First-principles data

1. BaCa3Zn2N2Sb2 (Pm): MACE-MPA-0 (machine-learned potential) K0 43 GPa